First-principles data

| formula | space group | system | functional | remark | result |
|---|---|---|---|---|---|
| bare TiN(100) surface | - | ordered monolayer of the thiol C4H10S (R-SH → RS* + ½ H2, R = butyl), grafting density 3.74 molecules/nm², 1 per simulation cell | optB88-vdW on rev-vdW-DF2 geometries | not checked against measurements | reaction energy per molecule (from the uncoated surface and the gas, negative if favourable) -1.61 eV |
| vertical stack of 4 WSe2 monolayers arranged as AbA CaC AbA BaB | - | atomic planes listed from the bottom, A/B/C for anions and a/b/c for cations | r²SCAN+rVV10 | - | spacing between the facing atomic planes of layers 1 and 2 (from the bottom) 3.278 Å; spacing between the facing atomic planes of layers 2 and 3 (from the bottom) 3.273 Å; spacing between the facing atomic planes of layers 3 and 4 (from the bottom) 3.263 Å |
| c-In2O3 | - | N replacing O, charge 0, spin 1/2, about C1 symmetry, nucleus: In with 5 O at 2.10 to 2.21 Å and 1 N at 2.48 Å, 2.48 Å from the atom with the most spin | r²SCAN on HSE06 geometries | - | quadrupole coupling eQVzz/h of ¹¹⁵In -107 MHz; net spin on the atom (in its Voronoi cell) 0.015 electrons |
| amorphous Al2O3 with 7.2 OH/nm² | - | reaction GaMe3 → GaMe2* + Me* (GaMe3 = trimethylgallium), cell footprint 1.11 nm² | r²SCAN+rVV10 | this method missed its lab check on barriers; one patch of a glass that a learned potential made; other bonds change too; the slab has a lower form | transition-state energy (relative to the separated reactants) 0.28 eV |
| O-transfer step from adsorbed HCHO to the Rh(211) surface, HCHO* → CH2* + O* | - | - | harmonic transition-state theory on r²SCAN+rVV10//rev-vdW-DF2 | the same calculation in rev-vdW-DF2 missed its lab check on barriers; the slab's lower magnetic state isn't used | log10 of the forward rate constant in s⁻¹ (200 °C) 3.2; log10 of the forward rate constant in s⁻¹ (300 °C) 4.8; log10 of the forward rate constant in s⁻¹ (400 °C) 6.0; log10 of the backward rate constant in s⁻¹ (300 °C, per site at unit coverages) 1.6; log10 of the reaction probability per collision from the gas (300 °C) 0.0 |
| clean (110) facet of W | - | reaction AlMe2(OiPr) → AlC4H10O* + CH3* (AlMe2(OiPr) = isopropoxodimethylaluminium) at a full inhibitor layer of acetic acid (bound by AcOH → C2H3O2* + ½ H2; 7.4 per nm²), cell footprint 1.48 nm² | r²SCAN+rVV10 | not checked against measurements; from a constrained structure, not a true saddle | transition-state energy (relative to the separated reactants) 5.89 eV; activation barrier (from the adsorbed state) 7.39 eV; shift of the transition-state energy by the inhibitor (inhibited less uninhibited surface, each at its best site) 8.87 eV |
| InGaZnO4 | P2/m | Zn on Ga's site next to interstitial H, with its cations ordered, in its lowest form at each charge | HSE06 | not checked against measurements | relaxation volume (charge +1, Fermi level at the valence band top) 10.2 Å³; relaxation volume (charge +1, Fermi level at the conduction band bottom) 13.9 Å³ |
| nitrogen incorporated in place of oxygen in an amorphous In-Ga-O network (In-to-Ga ratio of 1 to 5) | - | O site, originally CN = 3 with r(O–Ga) = 1.84, 1.84, 1.92 Å, E_C − E_F = 0, w.r.t. ½N2 and ½O2 | DD-PBE0 | a learned potential made the glass; not checked against measurements, and a related check on crystals missed; one site in one model; includes a lasting rearrangement of the glass | formation energy (charge +1) 5.76 eV |
| gas-phase formation of a rearranged OAc⁺ ion via e⁻ + Rh(OAc)3 → Rh(OAc)2 + OAc⁺ + 2e⁻ | - | - | ωB97M-V//ωB97X-D3(BJ) | not checked against measurements | thermochemical threshold energy at 0 K 10.61 eV |
| Li-P co-doped wurtzite GaN with 4.17% Li and 4.17% P on the cation sites | - | no applied stress, one SQS realization with cell contents Ga44Li2P2N48 | PBEsol | not checked against measurements | lattice constant a 3.171 Å; lattice constant c 5.169 Å |
| SiH(ads) on IrSi(011) (b < a < c setting) with outermost Si layer | - | - | RPBE//rev-vdW-DF2 | the same calculation in rev-vdW-DF2 missed its lab check | formation energy (against SiH4(g) and H2(g)) -0.72 eV |
| gaseous AsO(OH)2 | - | name: dihydroxooxoarsenic | B2GP-PLYP-D3(BJ)//ωB97X-D3(BJ) | not checked against measurements | vertical ionization energy 10.59 eV; adiabatic ionization energy 8.86 eV; vertical electron affinity 2.71 eV; adiabatic electron affinity 3.41 eV; anion vertical detachment energy 3.84 eV |
| shorted capacitor of polar (Pca21) Hf0.5Zr0.5O2 (001) on W(110) and under Mo(110) | - | 8 cation planes thick, ordered alloy, bcc W and bcc Mo strained to fit the film, abrupt single-domain model, polarization counted from cubic fluorite | r²SCAN+rVV10 | not checked against measurements | lower principal strain of the bottom electrode to fit the film (positive if tensile) 0.3 %; higher principal strain of the bottom electrode to fit the film (positive if tensile) 2.1 %; lower principal strain of the top electrode to fit the film (positive if tensile) 0.7 %; higher principal strain of the top electrode to fit the film (positive if tensile) 2.6 % |
| amorphous SiO2 with 4.1 OH/nm² | - | reaction [CH3O3S]* + Ru(tmm)(CO)3 → [CH3O3S]Ru(tmm)(CO)2* + CO (Ru(tmm)(CO)3 = tricarbonyl(trimethylenemethane)ruthenium) at a full inhibitor layer of methanesulfonic acid (bound by MeSO3H + OH* → CH3SO3* + H2O; 3.4 per nm²), less one molecule per cell,, cell footprint 1.45 nm² | ωB97M-V//r²SCAN+rVV10 | not checked against measurements; an unconfirmed saddle; one patch of a glass that a learned potential made; the slab has a lower form | transition-state energy (relative to the separated reactants) 1.01 eV; activation barrier (from the adsorbed state) 1.88 eV |
| SiFI2* → SiFI* + I* on the Si-terminated (10-11) surface of hexagonal MoSi2 | - | - | optB88-vdW//rev-vdW-DF2 | the same calculation in rev-vdW-DF2 missed its lab check; an adsorbate has partly split; the surface itself rearranges | activation barrier from the adsorbed reactant 0.14 eV |
| gas-phase reaction ZnI2 → ZnI + I | - | - | optB88-vdW//PBE0-D3(BJ) | - | reaction enthalpy at 298 K 285.8 kJ/mol |